CaF2-type NiSi₂ by PBEsol => DOS near EF (about ±0.2 eV) 0.298 states/eV per atom, mean Fermi velocity ⟨vF⟩ 6.612 10⁵ m/s, arithmetic mean of the Voigt and Reuss shear moduli 51.67 GPa, E_Hill 139.8 GPa, stiffness matrix element C11 198.6 GPa, stiffness matrix element C12 138.6 GPa